DFT results

Compound & Symmetry & Functional & Width of hyperbolic range [eV] & Mean interband ε2 from 800 to 2500 nm \\
\hline
Y2Ir4Ga3Sn & P-4m2 & DFT (r2SCAN) & 0.00 & 33 \\
Mg₄PtZn₂ & R3̄m & DFT (r2SCAN) & 0.00 & 41 \\
Ni₁₂Si₃Ti & P4/mmm & DFT (r2SCAN) & 0.00 & 53 \\
Ca₂Rh₂Zn₃ & C2/m & DFT (r2SCAN) & 0.00 & 36 \\
Ga₃GeIr₂Sc₂ & Cm & DFT (r2SCAN) & 0.00 & 28 \\
Ge₃La₂Ni₄Pt & P4̄m2 & DFT (r2SCAN) & 0.00 & 30 \\
Bi₄Pd₈S & Pmm2 & DFT (r2SCAN) & 0.00 & 51 \\
AlIrY₂ & P2₁/m & DFT (r2SCAN) & 0.00 & 44 \\
Ag₃Sn & Pmm2 & DFT (r2SCAN) & 0.00 & 38 \\
Y8Ge3SbTe4 & R-3m & r²SCAN+rVV10 & 0.00 & 4.5 \\
BaCuPd₄Sb₂ & R3̄m & DFT (r2SCAN) & 0.32 & 26 \\
LaNi₂Sn & Pnma & DFT (r2SCAN) & 0.00 & 35 \\
Al₃CuPd₂ & P4/mmm & DFT (r2SCAN) & 0.00 & 22 \\
Cu₂Hf₃Ir & P3̄m1 & DFT (r2SCAN) & 0.00 & 49 \\
Au₂YZn₂ & I4/mmm & DFT (r2SCAN) & 0.00 & 27 \\
Cu₃Sr₅ & I4/mcm & DFT (r2SCAN) & 0.00 & 36 \\
Rh₂Sc₇Se₂ & Imm2 & DFT (r2SCAN) & 0.00 & 34 \\
LaN₆Ta₄ & Cmcm & DFT (r2SCAN) & 0.36 & 17 \\
InPd₄Sc₃ & R3̄m & DFT (r2SCAN) & 0.00 & 36 \\
AgAs₂CuLa₂O₂ & P4̄m2 & DFT (r2SCAN) & 0.66 & 5.7 \\
LuPa2O6 & Immm & DFT (r2SCAN) & 0.36 & 3.0 \\
MgP₂Rh₂ & I4/mmm & DFT (r2SCAN) & 0.00 & 30 \\
BaPd₂Zn₉ & I4₁/amd & DFT (r2SCAN) & 0.00 & 55 \\
Ca₂Pt₆Sb & C2/m & DFT (r2SCAN) & 0.00 & 42 \\
Ni₅TiZn₂ & I4/mmm & DFT (r2SCAN) & 0.00 & 41 \\
Ca₄Pb₃Tl & P4/mmm & DFT (r2SCAN) & 0.00 & 35 \\
AgZnSn & I4/mmm & DFT (r2SCAN) & 0.00 & 50 \\
Ga₄LaZn₃ & P4/mmm & DFT (r2SCAN) & 0.00 & 49 \\
Ga₅Mg₄ & C2/m & DFT (r2SCAN) & 0.00 & 63 \\
ordered Ga₀.₂₅Al₀.₇₅ & Pmmm & DFT (r2SCAN) & 0.00 & 56 \\
AgRh₅Sc₆ & Immm & DFT (r2SCAN) & 0.00 & 36 \\
CuRh₂Zn & P4/mmm & DFT (r2SCAN) & 0.00 & 36 \\